First-principles data

Calculations on monoclinic (P21/c) Hf0.5Zr0.5O2 with Al on 12.5% of the cation sites and compensating vacancies on 3.12% of the O sites (clamped to the polar phase's (001) plane at -2% biaxial strain, in its own lowest orientation, one quasi-random Hf14Zr14Al4O62 cell) with HSE06 on r²SCAN+rVV10 geometries (remark: not checked against measurements) yield a calculated Eg (counting any defect levels) of 5.4 eV. Calculations on GaN (wurtzite), Ca content 12.5% and Sn content 12.5% of cation sites (0 GPa, one Ga36Ca6Sn6N48 quasirandom supercell, lowest of the unconstrained ferroelectric switching paths found, 48 formula units) with HSE06 on r²SCAN+rVV10 geometries yield a calculated Eg (at the transition state) of 1.7 eV.